1. cubic BeCu$_3$Te$_4$ [No. 215]: AM05 density of states within about 0.2 eV of the Fermi level 0.590 states/eV per atom
2. orthorhombic ErFeC$_2$ [No. 38]: LDA+U density of states within about 0.2 eV of the Fermi level 0.710 states/eV per atom, mean Fermi velocity 2.244 10⁵ m/s, spin polarisation near the Fermi level -7.75 %, largest spin moment on one atom 2.957 μB
3. tetragonal Au$_2$InSn [No. 123]: DFT (PBEsol) density of states within about 0.2 eV of the Fermi level 0.398 states/eV per atom, elastic constant C11 93.80 GPa, elastic constant C12 85.95 GPa, elastic constant C13 84.09 GPa, elastic constant C33 97.13 GPa, elastic constant C44 -6.91 GPa
4. orthorhombic CoNi$_3$Cu$_4$ [No. 35]: BEEF-vdW density of states within about 0.2 eV of the Fermi level 1.174 states/eV per atom, spin polarisation near the Fermi level -66.11 %, largest spin moment on one atom 1.673 μB
5. orthorhombic WIr$_5$Pd$_2$ [No. 69], at the lattice parameters of WPt$_5$Pd$_2$: DFT-LDA density of states within about 0.2 eV of the Fermi level 0.940 states/eV per atom
6. monoclinic NbAl$_6$ [No. 12], +0.8% [001] uniaxial strain: r²SCAN+SOC density of states within about 0.2 eV of the Fermi level 0.453 states/eV per atom
7. tetragonal Ca$_2$CdPt$_4$Ge$_3$ [No. 115]: HISS density of states within about 0.2 eV of the Fermi level 0.373 states/eV per atom
8. tetragonal Ru$_4$Ni$_5$ [No. 87], at the lattice parameters of Fe$_4$Ni$_5$: r2SCAN meta-GGA density of states within about 0.2 eV of the Fermi level 1.579 states/eV per atom
9. orthorhombic ScSe$_3$ [No. 63]: rev-vdW-DF2 density of states within about 0.2 eV of the Fermi level 0.211 states/eV per atom
10. trigonal ordered Hf$_{0.5}$Ti$_{0.5}$SeTe [No. 164]: r²SCAN+D3(BJ) (remark: doubtful) density of states within about 0.2 eV of the Fermi level 0.403 states/eV per atom
11. monoclinic AgCu$_2$In$_5$ [No. 8], -2.4% equibiaxial strain in (001): HSE06 hybrid DFT (remark: doubtful: the k-mesh, or the interpolation on it, may be too coarse) density of states within about 0.2 eV of the Fermi level 0.291 states/eV per atom
12. trigonal Ta$_3$Cr$_2$Mo$_4$ [No. 164]: r2SCAN meta-GGA (remark: doubtful) density of states within about 0.2 eV of the Fermi level 0.559 states/eV per atom
13. tetragonal NbAu [No. 123], -1% equibiaxial strain in (001): HSE06 hybrid DFT density of states within about 0.2 eV of the Fermi level 0.612 states/eV per atom, mean Fermi velocity 6.792 10⁵ m/s, mean in-plane stress, positive in tension -3.252 GPa
14. rhombohedral LaPdCuLi [No. 160], sheared by +3.6% between the [11-20] and [1-100] axes: r2SCAN meta-GGA density of states within about 0.2 eV of the Fermi level 0.452 states/eV per atom, mean Fermi velocity 4.654 10⁵ m/s, energy relative to the unstrained cell 2.158 meV/atom, shear stress 0.932 GPa
15. monoclinic Ir$_3$CuAl$_4$ [No. 10], at the lattice parameters of Co$_3$CuAl$_4$: r2SCAN meta-GGA density of states within about 0.2 eV of the Fermi level 0.268 states/eV per atom
16. cubic Ti$_2$Pt$_6$B [No. 225]: PBEsol+SOC density of states within about 0.2 eV of the Fermi level 1.381 states/eV per atom, largest spin moment on one atom 0.707 μB, largest orbital moment on one atom, in size 0.050 μB
17. rhombohedral NiSnBi [No. 166]: HISS density of states within about 0.2 eV of the Fermi level 0.262 states/eV per atom
18. monoclinic RuPd$_2$NiSi$_4$ [No. 6], +1% [010] uniaxial strain: DFT (PBEsol) density of states within about 0.2 eV of the Fermi level 0.245 states/eV per atom, energy relative to the unstrained cell 0.577 meV/atom, uniaxial stress, positive in tension 1.168 GPa
19. trigonal TiSnPtSe$_6$ [No. 156], +2% [1-100] uniaxial strain: r²SCAN+rVV10 density of states within about 0.2 eV of the Fermi level 0.164 states/eV per atom
20. Ba2AgPd3Zn4 [C222]: OFR2 density of states within about 0.2 eV of the Fermi level 0.496 states/eV per atom
21. TiZr8 [P6/mmm]: DFT (PBEsol) density of states within about 0.2 eV of the Fermi level 0.999 states/eV per atom, shear modulus (Hill average) 46.85 GPa, Young's modulus (Hill average) 122.1 GPa, elastic constant C11 182.3 GPa, elastic constant C12 78.48 GPa, elastic constant C13 48.38 GPa
22. monoclinic PdCo$_2$Pt$_5$Ni$_2$ [No. 10], -1% [100] uniaxial strain: r2SCAN meta-GGA density of states within about 0.2 eV of the Fermi level 0.829 states/eV per atom, spin polarisation near the Fermi level -51.61 %, largest spin moment on one atom 2.207 μB, energy relative to the unstrained cell 1.150 meV/atom, uniaxial stress, positive in tension -2.741 GPa
23. rhombohedral Sc$_2$InS [No. 160]: WC density of states within about 0.2 eV of the Fermi level 0.579 states/eV per atom, mean Fermi velocity 3.496 10⁵ m/s
24. trigonal Fe$_2$In$_3$ [No. 164], +2% equibiaxial strain in (0001): HSE06 hybrid DFT density of states within about 0.2 eV of the Fermi level 0.267 states/eV per atom, spin polarisation near the Fermi level -4.13 %, largest spin moment on one atom 3.059 μB, energy relative to the unstrained cell 5.392 meV/atom, mean in-plane stress, positive in tension 2.055 GPa